{"compound": "gas-phase abstraction Ir(EtCp)(cod) + CH3 → Ir(cyclo[CH2CH2CHCHCH2CHCHCH])(EtCp) + CH4", "system": "cod: 1,5-cyclooctadiene", "method": "r2SCAN-D4//ωB97X-D3(BJ)", "remark": "the same calculation in ωB97M-V missed its lab check on transition metals' reaction enthalpies", "H(products) − H(reactants) at 298 K [kJ/mol]": -60.1}
{"compound": "gas-phase reaction MoCl4(NCMe)2 + H2 → MoHCl3(NCMe)2 + HCl", "system": "NCMe: acetonitrile", "method": "r2SCAN-D4//PBE0-D3(BJ)", "remark": "not checked against measurements", "molar enthalpy of reaction, Δ_rH_m, at 298 K [kJ/mol]": 112.7}
{"compound": "gas-phase reaction Al(CH3CH(CH2)CH3)Cl2 → Al(CH3CHCH2)Cl2 + CH3", "method": "CCSD(T)//PBE0-D3(BJ)", "remark": "not checked against measurements", "298 K enthalpy of reaction [kJ/mol]": 331.7}
{"compound": "the gas-phase oxidative addition IrCp(CO) + CH3OH → IrH(CH3O)Cp(CO)", "method": "CCSD(T)//ωB97X-D3(BJ)", "remark": "the same calculation in ωB97M-V missed its lab check on transition metals' reaction enthalpies; strong spin-orbit coupling is left out", "H(products) − H(reactants) at 298 K [kJ/mol]": -148.7}
{"compound": "gas-phase oxidative addition Rh(EtCp) + SiH2Cl2 → Rh(SiH2Cl)(EtCp)Cl", "method": "r2SCAN-D4//ωB97X-D3(BJ)", "remark": "the same calculation in ωB97M-V missed its lab check on transition metals' reaction enthalpies", "H(products) − H(reactants) at 298 K [kJ/mol]": -220.7}
{"compound": "gas-phase reaction HfH4 + H2O → HfH3(OH) + H2", "method": "ωB97M-V//PBE0-D3(BJ)", "remark": "not checked against measurements", "molar enthalpy of reaction, Δ_rH_m, at 298 K [kJ/mol]": -206.4, "free energy change ΔG for the reaction at 298 K, 1 bar [kJ/mol]": -204, "free energy change ΔG for the reaction at 500 K, 1 bar [kJ/mol]": -203, "free energy change ΔG for the reaction at 700 K, 1 bar [kJ/mol]": -204}
{"compound": "gas-phase reaction MoO2Br2 + Si(OSiH3)3 → MoO2Br + SiBr(OSiH3)3", "system": "second reactant: a molecular model of an E′ centre, which is a threefold Si with an unpaired electron; surface modeled: silica", "method": "CCSD(T)//ωB97X-D3(BJ)", "remark": "not checked against measurements; the pair has a much lower bound form, so the molecule may stay on the site instead", "H(products) − H(reactants) at 298 K [kJ/mol]": -77.9}
{"compound": "gas-phase abstraction Ru(CH2CHCHCH2)(PhEt) + OH → Ru(cyclo[C(CHCH3)CHCHCHCHCH])(CH2CHCHCH2) + H2O", "system": "PhEt: ethylbenzene", "method": "PW6B95-D3(BJ)//ωB97X-D3(BJ)", "remark": "the same calculation in ωB97M-V missed its lab check on transition metals' reaction enthalpies", "H(products) − H(reactants) at 298 K [kJ/mol]": -122.6}
{"compound": "gas-phase reaction (CH3)2NNH2 → CH3NNH2 + CH3", "method": "r2SCAN-D4//PBE0-D3(BJ)", "remark": "not checked against measurements", "298 K enthalpy of reaction [kJ/mol]": 230.1}
{"compound": "gas-phase reaction Cu(iPr-amd) → CuH + CH3CH(CH3)NC(CH3)NC(CH3)CH3", "system": "iPr-amd: N,N'-diisopropylacetamidinate", "method": "ωB97M-V//PBE0-D3(BJ)", "remark": "not checked against measurements", "298 K enthalpy of reaction [kJ/mol]": 128.1}
{"compound": "gas-phase reaction Al(CH3CH(CH2)CH3)2(N(CH3)2) → Al(CH3CH(CH2)CH3)(N(CH3)2)(CH3) + CH3CHCH2", "method": "CCSD(T)//PBE0-D3(BJ)", "remark": "not checked against measurements", "298 K enthalpy of reaction [kJ/mol]": 77.1}
{"compound": "gas-phase silylation Ir(CH2CHCHCH2)Cp + SiH4 → Ir(CH2CHCHCH2)(SiH3) + CpH", "method": "ωB97M-V//ωB97X-D3(BJ)", "remark": "not checked against measurements", "H(products) − H(reactants) at 298 K [kJ/mol]": 204.0, "Gibbs free energy of reaction at 100 °C and 1 bar [kJ/mol]": 182.5, "Gibbs free energy of reaction at 200 °C and 1 bar [kJ/mol]": 176.6, "Gibbs free energy of reaction at 300 °C and 1 bar [kJ/mol]": 170.6, "Gibbs free energy of reaction at 400 °C and 1 bar [kJ/mol]": 164.6}